DFT results

| compound | theory | remark | E_th (thermochemical, 0 K) [eV] |
|---|---|---|---|
| gas-phase dissociative electron attachment e⁻ + SiF3(OEt) → SiF3⁻ + OEt | PBE0-D3(BJ)//ωB97X-D3(BJ) | not checked against measurements; a structure keeps a stray imaginary mode | 2.79 |
| the gas-phase dissociative ionization e⁻ + AlCl(NMe3) → Al(NMe3) + Cl⁺ + 2 e⁻ | ωB97M-V//ωB97X-D3(BJ) | not checked against measurements | 18.31 |
| electron-impact cracking of LaOF gas to LaF⁺ + O + 2e⁻ | PBE0-D3(BJ)//ωB97X-D3(BJ) | not checked against measurements | 12.73 |
| gas-phase dissociative electron attachment e⁻ + HfH(NMe2)2 → HfH(NMe2) + NMe2⁻ | PBE0-D3(BJ)//ωB97X-D3(BJ) | not checked against measurements; the spin-orbit correction may lower a closed shell slightly too much | 3.61 |
| the gas-phase dissociative electron attachment e⁻ + AlMe2(SiH3) → AlMe(SiH3)⁻ + CH3 | CCSD(T)//ωB97X-D3(BJ) | not checked against measurements | 2.03 |
| gas-phase ion-pair formation e⁻ + SnH3(SMe) → SnH2(SMe)⁺ + H⁻ + e⁻ | B2GP-PLYP-D3(BJ)//ωB97X-D3(BJ) | not checked against measurements | 9.46 |
| gas-phase dissociative electron attachment e⁻ + GeCl3(SMe) → GeCl3 + SMe⁻ | r2SCAN-D4//ωB97X-D3(BJ) | not checked against measurements | 1.18 |
| gas-phase dissociative electron attachment e⁻ + BH2(OSiMe3) → BH(OSiMe3) + H⁻ | r2SCAN-D4//ωB97X-D3(BJ) | not checked against measurements | 3.45 |
| fragmentation of an isolated RuF2(CO)2 molecule into RuF2(CO)⁻ and CO upon electron attachment | PBE0-D3(BJ)//ωB97X-D3(BJ) | not checked against measurements; a ground state's spin is unsure | -1.27 |
| gas-phase ion-pair formation e⁻ + InMeF → InF⁻ + CH3⁺ + e⁻ | PBE0-D3(BJ)//ωB97X-D3(BJ) | not checked against measurements | 10.24 |
| gas-phase dissociative electron attachment e⁻ + TiMeCl3 → TiMeCl2 + Cl⁻ | CCSD(T)//ωB97X-D3(BJ) | not checked against measurements; some of this molecule's thresholds have a large triples correction | 0.81 |
| the gas-phase dissociative ionization e⁻ + BH2(NH3) → BH2 + NH3⁺ + 2 e⁻ | ωB97M-V//ωB97X-D3(BJ) | not checked against measurements | 11.41 |